According to r2SCAN+D3(BJ), Zr₂Sn₃Se₁₀ (C2/m) (+1.6% strain along [010], no Poisson relaxation) has an average nearest-neighbor distance of 2.689 Å, a shortest bond length from Zr to its first coordination sphere of 2.642 Å and a distance from Zr to its farthest first-shell neighbor of 2.774 Å.
At the rVV10 level, SrHfSb₂ (R-3m) shows an average DOS within approximately ±0.2 eV of the Fermi level of 0.223 states/eV per atom and an average electron speed at the Fermi level of 5.738 10⁵ m/s.
At the HSE06 level, Rb₃CrH₆ (Fm-3m) shows a magnetic moment of 0.3 μ_B/atom.
According to r²SCAN, Ga₂Al₄N₃As₃ (Cm) (uniaxial strain ε = -1% along [010]) has a computed electronic band gap of 0.0 eV.
According to r²SCAN, Au₃Pd (I4/mmm) (lattice fixed to that of Au₃Cu) has a B_0 of 203 GPa.
At the SevenNet-0 (machine-learned potential) level, SbGaCl₆ (R-3) shows a lowest q = 0 optical phonon frequency ν_opt (minus sign if imaginary) of -70.57 cm-1.
At the PBEsol level, Hf3Co2Pt2Si5 (Pmm2) shows an E_form of -0.8 eV atom⁻¹.
According to r²SCAN, Ag₂InAsS₄ (Ama2) (remark: doubtful: the cells may differ in a second way, such as a distortion that only some of them made, so their differences needn't come from the stated change) has a computed electronic band gap of 1.7 eV.
According to PBEsol, Ru₅CoAl₄ (P4/mmm) has a V/N of 13 Å^3/atom.
At the PET-OMAD-S (machine-learned potential) level, Sc4In3Te (Cmmm) shows a V/N of 24 Å^3/atom.
According to HSE06, Ga₂Bi₂Te₅ (P-3m1) has an average DOS within approximately ±0.2 eV of the Fermi level of 0.271 states/eV per atom.
According to AM05, KNaSrCaCl6 (R3) (remark: doubtful: it includes the strain energy of another functional's geometry) has an E_form of -2.2 eV atom⁻¹.